Calculated properties

## Ba2FeMoSe6 (space group I4/m), at 1.5 GPa
DFT (PBEsol) results
remark: doubtful
volumetric strain: -2.752 %

## trigonal Pb₈C₇Ge (space group No. 156), under 2 GPa
rev-vdW-DF2 results
volumetric strain: -2.538 %

## MoWP2I2 (space group P-6m2), at 2 GPa
PBE+D3(BJ) results
volumetric strain: -2.599 %

## tetragonal ordered Mg₀.₅Cd₀.₂₅Zn₀.₂₅O (space group No. 123), under 3 GPa
DFT (PBEsol) results
volumetric strain: -1.764 %